CH₂NH/CoSi(100) with mixed Co/Si termination by r²SCAN+rVV10//rev-vdW-DF2 (remark: the same calculation in rev-vdW-DF2 missed its lab check on binding energies; the slab's lower magnetic state isn't used) → harmonic free energy of adsorption at 10 Pa (200 °C) -0.87 eV, harmonic free energy of adsorption at 10 Pa (300 °C) -0.60 eV, harmonic free energy of adsorption at 10 Pa (400 °C) -0.33 eV
SiI₂/Cu(111) by RPBE//rev-vdW-DF2 (remark: the same calculation in rev-vdW-DF2 missed its lab check on binding energies; some starts fell apart, so it may be short-lived) → harmonic free energy of adsorption at 10 Pa (200 °C) 0.02 eV, harmonic free energy of adsorption at 10 Pa (300 °C) 0.29 eV, harmonic free energy of adsorption at 10 Pa (400 °C) 0.55 eV
SiF₃I on Si-terminated NiSi₂(111) by r²SCAN+rVV10//rev-vdW-DF2 (remark: the same calculation in rev-vdW-DF2 missed its lab check on binding energies) → harmonic free energy of adsorption at 10 Pa (200 °C) 0.86 eV, harmonic free energy of adsorption at 10 Pa (300 °C) 1.10 eV, harmonic free energy of adsorption at 10 Pa (400 °C) 1.34 eV
atomic Cl adsorbed on Si/Ti-terminated C54-TiSi2(131) (axes a < b < c) by RPBE//rev-vdW-DF2 (remark: the same calculation in rev-vdW-DF2 missed its lab check on binding energies) → harmonic free energy of adsorption at 10 Pa (200 °C) -2.91 eV, harmonic free energy of adsorption at 10 Pa (300 °C) -2.71 eV, harmonic free energy of adsorption at 10 Pa (400 °C) -2.51 eV
H₂ on Al-terminated θ-CuAl₂(001) by optB88-vdW//rev-vdW-DF2 (remark: the same calculation in rev-vdW-DF2 missed its lab check on binding energies) → harmonic free energy of adsorption at 10 Pa (200 °C) 0.61 eV, harmonic free energy of adsorption at 10 Pa (300 °C) 0.73 eV, harmonic free energy of adsorption at 10 Pa (400 °C) 0.86 eV
SiHF₃ on Ni-terminated δ-Ni₂Si(100), indexed with b < a < c by r²SCAN+rVV10//rev-vdW-DF2 (remark: the same calculation in rev-vdW-DF2 missed its lab check on binding energies; some starts fell apart, so it may be short-lived) → harmonic free energy of adsorption at 10 Pa (200 °C) -0.16 eV, harmonic free energy of adsorption at 10 Pa (300 °C) 0.08 eV, harmonic free energy of adsorption at 10 Pa (400 °C) 0.33 eV
cyclo-CH₂CH₂CH₂CH₂CHCH adsorption structure on Ru(0001) by rev-vdW-DF2 (remark: this method missed its lab check on binding energies) → harmonic free energy of adsorption at 10 Pa (200 °C) -0.23 eV, harmonic free energy of adsorption at 10 Pa (300 °C) 0.03 eV, harmonic free energy of adsorption at 10 Pa (400 °C) 0.30 eV
Co(CO)₄ on Si-terminated CoSi₂(111) by optB88-vdW//rev-vdW-DF2 (remark: the same calculation in rev-vdW-DF2 missed its lab check on binding energies) → harmonic free energy of adsorption at 10 Pa (200 °C) -0.28 eV, harmonic free energy of adsorption at 10 Pa (300 °C) 0.02 eV, harmonic free energy of adsorption at 10 Pa (400 °C) 0.33 eV
SiO/Mo(110) by r²SCAN+rVV10//rev-vdW-DF2 (remark: the same calculation in rev-vdW-DF2 missed its lab check on binding energies) → harmonic free energy of adsorption at 10 Pa (200 °C) -2.57 eV, harmonic free energy of adsorption at 10 Pa (300 °C) -2.33 eV, harmonic free energy of adsorption at 10 Pa (400 °C) -2.08 eV
adsorbed SiH₂F₂ on Si-terminated tetragonal MoSi₂(112) by r²SCAN+rVV10//rev-vdW-DF2 (remark: the same calculation in rev-vdW-DF2 missed its lab check on binding energies) → harmonic free energy of adsorption at 10 Pa (200 °C) 0.82 eV, harmonic free energy of adsorption at 10 Pa (300 °C) 1.03 eV, harmonic free energy of adsorption at 10 Pa (400 °C) 1.24 eV
Al(CH₃)Cl₂/CoAl(110) with mixed Al/Co termination by RPBE//rev-vdW-DF2 (remark: the same calculation in rev-vdW-DF2 missed its lab check on binding energies; some starts fell apart, so it may be short-lived) → harmonic free energy of adsorption at 10 Pa (200 °C) 0.52 eV, harmonic free energy of adsorption at 10 Pa (300 °C) 0.78 eV, harmonic free energy of adsorption at 10 Pa (400 °C) 1.03 eV
EtCpH adsorbed on Ni/Si-terminated NiSi(010) (axes b < a < c), EtCpH: 1-ethylcyclopentadiene by optB88-vdW//rev-vdW-DF2 (remark: the same calculation in rev-vdW-DF2 missed its lab check on binding energies) → harmonic free energy of adsorption at 10 Pa (200 °C) -0.88 eV, harmonic free energy of adsorption at 10 Pa (300 °C) -0.57 eV, harmonic free energy of adsorption at 10 Pa (400 °C) -0.27 eV